OH-terminated amorphous InGaZnO$_{4}$ (6.9 OH nm⁻²), N atom (bonded to 2 C and Hf; N-C 1.45 Å, N-Hf 2.01 Å; one of 2 alike) of intact adsorbed Hf(NEtMe)4, coverage 0.43 × 10¹⁴ cm⁻² by HSE06 ΔSCF on r²SCAN+rVV10 geometries (remark: its lab check passed, but had no case like this; one small patch, and a learned potential made the glass; the surface is metastable, as it has a lower form; at best metastable, as a reacted form is lower) → N 1s binding energy (referenced to the vacuum level of the adsorbate-free surface, calibrated to one measured line) 402.62 eV
adsorbate-free Mo(110), surface Mo atom (bonded to 10 Mo, and to 2 O and Ru of the adsorbate; level with the adsorbate-free surface's top heavy atom) beside intact adsorbed Ru(acac)3, coverage 0.65 × 10¹⁴ cm⁻² by PBEsol ΔSCF on r²SCAN+rVV10 geometries (remark: its lab check passed, but had no case like this; partly dissociated, with a bond stretched by over 18%; at best metastable, as a reacted form is lower) → Mo 3d5/2 core-level binding energy relative to E$_{F}$ (calibrated against one experimental peak) 228.10 eV, E$_{B}$(Mo 3d5/2) − E$_{B}$(substrate Mo 3d5/2) 0.21 eV
Ni at the coincidence boundary between Ru (0001) and 3C-SiC (111) terminated by Si, interfacial solute density of one atom per 0.76 nm², 4:3 surface cells in coincidence at 30°, SiC side strained by 1.4% and 1.4% by RPBE (remark: the same calculation in r2SCAN missed its lab check; an idealized interface, with no sites tried inside the SiC; includes a transfer of charge that parted faces wouldn't have) → free-surface minus interface segregation energy per solute atom (Rice-Wang, negative = embrittling), with the solute on the SiC fracture surface 0.16 eV
isolated slab with 6 metal-atom layers built from bulk P42/nmc HfO$_{2}$ in the (110) orientation, indexed with a = 3.6 Å, b = 3.6 Å, c = 5.2 Å, O adatoms in a peroxo configuration, 2 per 26 Å² cell on each face by one-shot HSE06 on r²SCAN+rVV10 orbitals and geometries (remark: not checked against measurements; it may have no barrier to the lower form; only metastable) → surface energy σ (mean of both faces, relative to the crystal and free O2 at 0 K) 2.0 J/m2, E$_{form}$ from bulk monoclinic P21/c and free molecular O$_{2}$ at 0 K 702.9 meV per cation
the aqueous cleavage of the Ge-F bond of Ge(OH)3-F by HF, 3 further explicit waters, etchant at 1 mol/L, associative path by LC-ωPBE-D3(BJ)/SMD//B3LYP-D4 (remark: this method missed its lab check) → ΔG$_{RC}$ relative to isolated reactants (T = 25 °C) 18.8 kJ mol⁻¹, free energy of TS1 (Ge–F formation with H transfer) relative to the isolated reactants at 25 °C 29.2 kJ mol⁻¹, ΔG(separated reactants → intermediate adduct) at 25 °C 6.3 kJ mol⁻¹, free energy of the second transition state (Ge–F bond breaking and hydrogen transfer) with respect to the isolated reactants at 25 °C 29.5 kJ mol⁻¹, ΔG of the product complex vs. separated reactants (25 °C) 18.9 kJ mol⁻¹
WF$_{6}$ adsorbed on fluorinated α-Al$_{2}$O$_{3}$(0001) with 5.1 terminal F and 5.1 bridging F per nm², non-dissociative adsorption, θ = 0.73 nm⁻² by r²SCAN+rVV10 → net atoms-in-molecules (Bader) charge on the adsorbate -0.09 e, change in vacuum level on adsorption -0.69 eV
HfO$_{2}$:In (Pca2₁, 6.25% cation-site substitution, 1.56% of O sites vacant for charge balance), (001)-oriented film at +2% epitaxial strain, biaxial, one Hf$_{30}$In$_{2}$O$_{63}$ special quasirandom structure, uniform switching through the t-phase by HSE06 on r²SCAN+rVV10 geometries (remark: the tetragonal structure is no minimum here, so the path may pass by others) → calculated band gap (at the transition state) 5.2 eV
α-Ga2O3 (R-3c) with Mo on 6.25% of the Ga sites (2.6×10²¹ cm⁻³), periodic array of neutral dopants, at the undoped r2SCAN lattice, site symmetry 3 by r²SCAN (remark: not checked against measurements) → avg. NN bond length at the Mo atom 2.084 Å, d$_{min}$(Mo–NN) 2.059 Å, largest first-shell Mo–neighbor separation 2.109 Å, off-site displacement of the molybdenum atom 0.05 Å, magnetic moment per dopant atom 3 Bohr magnetons, mean NN distance d$_{NN}$ of the replaced atom (undoped host) 1.999 Å
Al/Cl co-substituted tetragonal ZrO$_{2}$ of space group P42/nmc, with Al on 6.25% of cation sites and Cl on 3.12% of anion sites, fully relaxed, single Zr$_{30}$Al$_{2}$O$_{62}$Cl$_{2}$ SQS by PBEsol (remark: the same calculation in r2SCAN+rVV10 missed its lab check) → mean static relative permittivity at constant strain 54.2, smallest eigenvalue of the static ε$_{r}$ tensor at zero strain change 19.3, second-largest principal static permittivity at constant strain 65.7, maximum principal value of the clamped static dielectric tensor (constant strain) 77.6
indium gallium oxide (amorphous, 2 In per 1 Ga), In atom (bonded to 6 O; 3.03 Å from the defect) at an O vacancy holding one H (charge -1; as H on metal; the missing O was bonded to 1 In and 2 Ga; nearest metals Ga at 1.8 Å, Ga at 2.0 Å, In at 2.4 Å, Ga at 2.8 Å and In at 3.1 Å) by HSE06 on r²SCAN geometries (remark: such values missed their lab check, which had only other elements; a learned potential made the glass; it may ionize in a larger cell; metals trap two of the electrons, and in HSE06 such forms are almost never as stable as charge +1) → ¹¹⁵In quadrupolar coupling constant C_Q -160 MHz
zinc-blende CdTe (F$\bar{4}$3m, No. 216), Zr$_{\mathrm{Cd}}$ center by r²SCAN+rVV10 (remark: the spin is unsure) → N$_{unpaired}$ (q = +2) 0.0, N$_{unpaired}$ (q = +1) 1, N$_{unpaired}$ (q = 0) 2, m$_{loc}$(Zr), q = +1, PAW-sphere projection 0.65 Bohr magnetons, m$_{loc}$(Zr), q = 0, PAW-sphere projection 1.14 Bohr magnetons
zinc-blende GaP (F-43m), N on P's site next to a vacancy of Ga, charge -1, spin 1, about C3v symmetry, nucleus: P with 3 Ga at 2.34 to 2.36 Å, with the most spin, mean of 3 alike by HSE06 (remark: the isotropic part lacks core polarization) → isotropic hfcc a(³¹P) 257 MHz, ³¹P anisotropic hyperfine coupling constant b (A∥ = a + 2b) 78.1 MHz
activated complex in the gas-phase protolytic reaction between Ga(CH$_{3}$)$_{2}$(NH$_{2}$) and NH$_{3}$ that yields Ga(CH$_{3}$)(NH$_{2}$)$_{2}$ and CH$_{4}$, S = 0 pathway by ωB97X-D3(BJ) → absolute value of the imaginary frequency 1569 cm-1, length of the additional Ga-H bond between the two reactants 1.88 Å, Ga-H MBO (additional reactant–reactant bond) 0.15, Hirshfeld partial charge summed over the first reactant's atoms -0.02 e
ligand redistribution Si(CH$_{3}$)(OCH$_{3}$)$_{3}$(g) + Al(CH$_{3}$)$_{3}$(g) → Si(CH$_{3}$)$_{2}$(OCH$_{3}$)$_{2}$(g) + Al(CH$_{3}$O)(CH$_{3}$)$_{2}$(g) by PW6B95-D3(BJ)//ωB97X-D3(BJ) (remark: not checked against measurements) → 298 K activation enthalpy for the singlet channel measured from the separated-reactant asymptote 20.4 kJ mol⁻¹
CaTiO$_{3}$ in the perovskite structure with 4 Sr and 4 Zr substituting for Ca and Ti, respectively, per 8 f.u., one special quasirandom structure, stress-free, space group P1 by r²SCAN+rVV10 (remark: not checked against measurements) → mean calcium–ligand distance 2.458 Å, length of the shortest bond to any calcium atom 2.294 Å, effective number of nearest neighbors around Ca 6.7, largest calcium shift from the ideal position 0.58 Å, mean strontium–ligand distance 2.681 Å, length of the shortest bond to any strontium atom 2.447 Å
MgO (Fm-3m), Sc on Mg's site next to a vacancy of Mg, charge +2, spin 3/2, about C2v symmetry, nucleus: O with 6 Mg at 2.09 to 2.13 Å, 5.12 Å from the atom with the most spin, mean of 2 alike by HSE06 → isotropic ¹⁷O hyperfine constant A$_{iso}$ -0.70 MHz, electron–nuclear dipolar coupling constant T for ¹⁷O (A∥ = A$_{iso}$ + 2T) -1.82 MHz, ¹⁷O C$_{Q}$ -0.82 MHz, electric field gradient asymmetry parameter 0.30, net spin within the atom's Voronoi cell 0.030 electrons, s-orbital spin population in the atom's PAW sphere 0.001 electrons
cubic OsAl (Pm$\bar{3}$m, No. 221), freestanding 4.03-nm-thick (110)-oriented thin film, 19-layer slab at 300 K, current in the [001] direction, from site projections within atomic spheres by r²SCAN → fraction of the ballistic conductance carried by layer 7 from the top (Al/Os) 5.1 %, fraction of the ballistic conductance carried by layer 8 from the top (Al/Os) 5.1 %, fraction of the ballistic conductance carried by layer 9 from the top (Al/Os) 5.1 %, fraction of the ballistic conductance carried by layer 10 from the top (Al/Os) 5.1 %, fraction of the ballistic conductance carried by layer 11 from the top (Al/Os) 5.1 %, fraction of the ballistic conductance carried by layer 12 from the top (Al/Os) 5.2 %
B4 ZnO, Br hopping between interstitial positions, path: the lowest for long-range travel, charge -1 by HSE06 (remark: a rival form or path lies close; not checked against measurements) → lowest eigenvalue of the saddle-point elastic dipole tensor relative to the orientation-averaged ground state (positive for lattice expansion) -9.0 eV, intermediate principal value of the saddle-point elastic dipole tensor relative to the orientation-averaged ground state (positive = expansive) -4.6 eV, largest eigenvalue of ΔP$_{ij}$ = P$_{ij}$(saddle) − ⟨P$_{ij}$(ground state)⟩ averaged over orientations (positive for lattice expansion) -0.4 eV
amorphous In-Ga-Zn oxide (In:Ga:Zn = 2:1:2), Zn atom (bonded to 4 O; 3.45 Å from the defect) at interstitial H (charge -1; as H on metal; nearest metals Zn at 1.6 Å, In at 1.9 Å, Ga at 3.4 Å, Zn at 3.5 Å and Zn at 3.5 Å) by LAK on r²SCAN geometries (remark: such values missed their lab check; a learned potential made the glass; usually not the lowest form at this charge) → nuclear quadrupole coupling constant C_Q of ⁶⁷Zn 24.0 MHz
amorphous Ga-Zn oxide (Ga:Zn = 1:5), Zn atom (bonded to 4 O; 3.79 Å from the defect) at an O vacancy (charge 0; the missing O was bonded to 4 Zn; nearest metals Zn at 1.6 Å, Zn at 1.7 Å, Zn at 1.7 Å, Zn at 2.0 Å and Zn at 3.1 Å) by r²SCAN (remark: such values missed their lab check; a learned potential made the glass; the sign means little, as η is near 1) → nuclear quadrupole coupling constant C_Q of ⁶⁷Zn 19.2 MHz, quadrupolar asymmetry parameter η$_{Q}$ 0.94
β phase of the c(4×4) reconstruction of clean AlAs(001), reaction GaCl3(g) → GaCl2* + Cl* (dissociative adsorption) at the two atoms of one dimer (bare As and bare As), middle dimer of its block, 1.28 nm² cell by transition-state theory on r²SCAN+rVV10 (remark: this method missed its lab check on barriers) → common logarithm of the reaction rate in s⁻¹ per open site under 1 Torr of reactant gas at 400 °C -3.7, common logarithm of the reaction rate in s⁻¹ per open site under 1 Torr of reactant gas at 550 °C -2.6, common logarithm of the reaction rate in s⁻¹ per open site under 1 Torr of reactant gas at 700 °C -1.9, log10 of the rate constant (s⁻¹) for reaction from the adsorbed state at 400 °C 0.8, log10 of the rate constant (s⁻¹) for reaction from the adsorbed state at 550 °C 3.0, log10 of the rate constant (s⁻¹) for reaction from the adsorbed state at 700 °C 4.5
α-GaN, Ag$_{\mathrm{Ga}}$ center, charge 0, spin 1, about Cs symmetry, nucleus: Ga with 4 N at 1.92 to 1.95 Å, 3.85 Å from the atom with the most spin, mean of 2 alike by PBEsol on HSE06 geometries (remark: the isotropic part lacks core polarization) → gallium-69 contact hyperfine constant -5.91 MHz, Ga-69 dipolar hyperfine constant A$_{dip}$ (A∥ = A$_{iso}$ + 2A_dip) 1.45 MHz
amorphous In-Zn oxide (In:Zn = 1:5), O atom (bonded to 2 In and 1 Zn; 3.62 Å from the defect) at an O vacancy (charge 0; the missing O was bonded to 1 In and 3 Zn; nearest metals Zn at 1.5 Å, Zn at 2.0 Å, Zn at 2.4 Å, In at 2.5 Å and Zn at 3.1 Å) by HSE06 on r²SCAN geometries (remark: such values missed their lab check; a learned potential made the glass) → ¹⁷O C_Q 5.79 MHz
bixbyite Y$_{2}$O$_{3}$, Ge$_{\mathrm{Y}}$–F$_{\mathrm{O}}$, charge -1, spin 1/2, on the Y site with 6 O at a mean 2.28 Å, about C1 symmetry, nucleus: O with 1 Ge at 1.92 Å and 3 Y at 2.26 to 2.42 Å, 1.92 Å from the atom with the most spin by r²SCAN on HSE06 geometries → ¹⁷O C$_{Q}$ -3.07 MHz, net spin within the atom's Voronoi cell 0.053 electrons